{"formula": "SiGeO4", "sg": "Cmmm", "xc": "rigid-ion Morse (force field)", "cell volume per atom [Å³ per atom]": 8.9}
{"formula": "cubic Si3Ge5", "sg": "P-43m, no. 215", "xc": "r2SCAN", "cell volume per atom [Å³ per atom]": 21.7}
{"formula": "triclinic Si3GeO8", "sg": "P1, no. 1", "xc": "r2SCAN+D3(BJ)-ATM", "cell volume per atom [Å³ per atom]": 17.2}
{"formula": "Ni6GeSi5", "sg": "Pm", "xc": "SevenNet-0 (machine-learned potential)", "cell volume per atom [Å³ per atom]": 12.0}